First-principles data

- Y3Ir2Pd (Cmmm): DFT-PBEsol DOS within ~0.4 eV of E$_{F}$ 0.439 states/eV per atom
- HFeO2 (P1), Co substituting for Fe (site 2 of 2), 1 in 16: r²SCAN+rVV10 net spin magnetization integrated over the cell 1 μB, largest single-site spin moment (m$_{max}$) 3.949 μB